Within RPBE, a dangling bond on a Si atom with two Si-Ge bonds and one Si-O bond near the interface of a HfO2/SiO2 gate stack on Si0.75Ge0.25(001) pseudomorphically strained to Si (0.4 Å into the Si0.75Ge0.25 from interface 4, the lower (001) face of Si0.75Ge0.25 against SiO2, total charge 0, reaction: Si-H + H′2 → Si-H′ + HH′) (remark: one path at one site in one model; the same calculation in HSE06 missed its lab check) is found to have a ΔE_TS relative to a lone neutral passivated DB and H2 gas of 2.42 eV and a final-state energy relative to the isolated neutral passivated site and gas-phase H2 of 0.10 eV. an Ga3≡N• dangling bond near the Si3N4/polar GaN interfaces (0.8 Å into the GaN from interface 2, the N face, (000-1), of GaN against Si3N4, total charge 0, reaction: N-H + H′2 → N-H′ + HH′) was studied in DFT-r2SCAN (remark: one path at one site in one model; an end point may not be fully relaxed; more than one step, with one saddle converged; not checked against measurements), where its ΔE_TS relative to a lone neutral passivated DB and H2 gas equals 1.17 eV. an N dangling bond (backed by three Ga) near the interface of Al2O3 on Al0.25Ga0.75N(0001) (1.0 Å into the Al0.25Ga0.75N from interface 2, the N face, (000-1), of Al0.25Ga0.75N against Al2O3, total charge 0, reaction: N-H + H′2 → N-H′ + HH′) was studied in HISS (remark: one path at one site in one model; more than one step, with one saddle converged; not checked against measurements), where its ΔE_TS relative to a lone neutral passivated DB and H2 gas equals 2.96 eV.